ferroelectric LiTaO$_3$ (R3c), Au$_{\mathrm{Ta}}$ / DFT-r2SCAN / nearest-neighbour Au–O distance, charge state 0 2.00 Å / displacement of Au from the lattice site in charge state 0 0.12 Å / nearest-neighbour Au–O distance, charge state -1 2.01 Å / displacement of Au from the lattice site in charge state -1 0.09 Å / nearest-neighbour Au–O distance, charge state -3 2.10 Å / displacement of Au from the lattice site in charge state -3 0.03 Å
cubic Dy2O3 (Ia-3, no. 206), Au-for-Dy substitution, Wyckoff 24d, CN = 6 (O), d_avg = 2.28 Å / DD-RSH-CAM (remark: this charge state isn't settled) / nearest-neighbour Au–O distance, charge state +3 1.98 Å / displacement of Au from the lattice site in charge state +3 0.80 Å / nearest-neighbour Au–O distance, charge state +1 1.97 Å / displacement of Au from the lattice site in charge state +1 0.19 Å / nearest-neighbour Au–O distance, charge state 0 1.97 Å / displacement of Au from the lattice site in charge state 0 0.22 Å
tetragonal PbTiO$_3$, Au$_{\mathrm{Pb}}$ / DD-RSH-CAM / nearest-neighbour Au–O distance, charge state +1 1.96 Å / displacement of Au from the lattice site in charge state +1 1.34 Å / nearest-neighbour Au–O distance, charge state -1 2.62 Å / displacement of Au from the lattice site in charge state -1 0.09 Å